Calculations on tetragonal (P42/nmc) Hf0.5Zr0.5O2 with Ca on 3.12% of the cation sites and W on 3.12% of the cation sites (stress-free, one quasi-random Hf15Zr15CaWO64 cell) with r²SCAN+rVV10 yield an average Bader charge per Ca atom of 1.59 e, an average Bader charge per Hf atom of 2.74 e, an average Bader charge per Zr atom of 2.70 e, an average Bader charge per W atom of 3.08 e and an average Bader charge per O atom of -1.35 e.